Calculated properties

| formula | system | theory | remark | bond length C-W [Å] | bond length C-Al (to the surface) [Å] | height above the adsorbate-free surface's top heavy atom [Å] |
|---|---|---|---|---|---|---|
| adsorbate-free Al(111) | C atom (in C6O5W; bonded to W, and to 3 Al of the surface) of reacted W(CO)6 (split into C6O5W (on Al) and O (on Al)), at a coverage of 0.91/nm² | r2SCAN+rVV10 | other products may be lower | 2.34 | 1.93 | 1.2 |